{"formula": "GeSi7O16", "sg": "P3121", "xc": "r²SCAN", "electron band mass [m_e]": 0.58}